Simulation summary

When interstitial H in amorphous In-Ga-Zn oxide (In:Ga:Zn = 4:1:1) (174-atom sample no. 3) is calculated with HSE06 (relaxed in HSE06) (remark: a learned potential made the glass; the activation energy is too high, to judge by measurements), the long-range migration barrier from the deepest site (charge +1) is 1.35 eV. When Si on Al's site in Al3Nb [I4/mmm] (the 4d Al site, D022 structure) is calculated with LAK + defect scattering theory (remark: not checked against measurements; only the initial slope, as a whole at.% may add far less; may not be converged with the cell's size), the residual resistivity in the dilute limit (averaged over directions) is 16.4 μΩ cm per at.%. When the aqueous reaction H2O + SiH(GeH3)(SiH3)2 → SiH(OH)(SiH3)2 + GeH4 (undissociated molecules at 1 mol/L in pure water, no explicit solvent) is calculated with DLPNO-CCSD(T)/CBS//B3LYP-D4 plus ωB97M-V/SMD solvation (remark: checked against only a few measurements), the Gibbs energy of reaction at 25 °C is -39.2 kJ/mol. When HfO$_2$ (Pca2₁) (epitaxially strained to the (001) plane of the polar phase at -3% biaxial strain, in its own lowest-energy orientation) is calculated with HSE06 on r2SCAN+rVV10 geometries (remark: not checked against measurements), the theoretical band gap is 6.0 eV.